| Crystal | Symmetry | Case | Theory | Result |
|---|---|---|---|---|
| Ba1 Cr2 O4 | Pmmn | - | r²SCAN | heat of formation -2.65 eV atom⁻¹ |
| Ag1 O2 Sm1 | R-3m | - | Boltzmann equation in the hybrid HSE06 | off-diagonal fraction κOD/κL at 300 K from phonon Boltzmann transport at the HSE06 level 0.60 %; lattice thermal conductivity anisotropy ratio κ_max/κ_min at 300 K (BTE, HSE06) 1.43; LTC in the most thermally resistive direction at 300 K from the phonon Boltzmann equation at the HSE06 level 13.81 W/mK; mode-averaged phonon linewidth normalized by frequency at 300 K with the HSE06 hybrid functional 1.4 %; directionally averaged HSE06 κL at 300 K 15.81 W/mK |
| Ba1 Ga1 Pd2 | Pmmn | - | r²SCAN | heat of formation -0.73 eV atom⁻¹ |
| Y3AuAl3 | Cmcm | - | r²SCAN, from the Fermi surface | average unscreened plasma frequency 2.49 eV |
| Au4 Ba5 | Cmce | - | r²SCAN | magnetization M 0.00 μB/atom |
| α-lead(IV) oxide | - | - | r²SCAN with spin-orbit coupling | signed inversion gap at the r2SCAN level (positive if normal, negative if inverted) -0.18 eV |
| Co1 Li1 Mn1 O4 | P4_122 | - | r²SCAN | heat of formation -1.93 eV atom⁻¹ |
| LaS2 | Pnma | (101) surface | r²SCAN | surface energy 0.63 J/m^2 |
| Au1 Si1 Th1 | P-6m2 | - | r²SCAN, from the optical spectrum | free-carrier plasma frequency ωp 3.47 eV |
| Ho3 O7 W1 | C222_1 | - | r²SCAN+U | shear elastic modulus 60 GPa; E-modulus 159 GPa |
| MgCd3Se4 | I-42m | - | r²SCAN | compression modulus 51 GPa |
| Sc2Ge2O7 (scandium pyrogermanate) | P2_1/c | (111) face | r²SCAN | surface energy 1.20 J/m^2 |